First-principles data

Sc3InN4 [C2/m], at 1.5 GPa
functional: SevenNet-l3i5 (machine-learned potential)
average volume per atom: 12 Å3/atom

TiSSe, 2D slab
functional: LDA
remark: without LO-TO splitting
highest-frequency Γ mode without LO–TO splitting: 378 cm⁻¹

tetragonal NbOCl3 [No. 113], +2.4% uniaxial strain along [100]
functional: rev-vdW-DF2
remark: doubtful
hole effective mass mh* harmonically averaged over directions: 2.410 m0

zinc-blende ZnSe [F-43m], -1.5% biaxial strain in the (110) plane
functional: GW (G₀W₀@PBE)
calculated bandgap energy: 2.4 eV
measured: unstrained ZnSe (cubic, F-43m): band gap = 2.67 eV (300 K)

monoclinic PtCu2 [No. 12]
functional: PBEsol
electronic density of states near the Fermi level (within about 0.2 eV): 0.461 states/eV per atom

Mo4SSeTe6 [P3m1]
functional: rSCAN
remark: doubtful: it includes the strain energy of another functional's geometry
formation enthalpy: -0.4 eV per atom

cubic CsPbCl3 [Pm-3m]
functional: PBE
Poisson's ratio (Voigt–Reuss–Hill average): 0.314
aggregate compressional wave velocity VP: 2.975 km s⁻¹
polycrystalline transverse sound velocity: 1.550 km s⁻¹
Debye characteristic temperature from elastic data: 153.9 K
measured: Poisson's ratio = 0.373 (cubic perovskite, single crystal, 323 K, isotropic Hill average from single-crystal elastic constants, ultrasonic pulse), longitudinal speed of sound = 2.594 km/s (cubic perovskite, single crystal, 323 K, isotropic Hill average from single-crystal elastic constants, ultrasonic pulse), transverse speed of sound = 1.166 km/s (cubic perovskite, single crystal, 323 K, isotropic Hill average from single-crystal elastic constants, ultrasonic pulse), Debye temperature = 119 K (cubic perovskite, single crystal, 323 K, from elastic constants, isotropic Hill average from single-crystal elastic constants, ultrasonic pulse)

orthorhombic Ag2S [No. 63], +3% uniaxial strain along [100]
functional: PBEsol
energy relative to the unstrained structure: 2.882 meV per atom
σ (uniaxial, tension positive): 1.675 GPa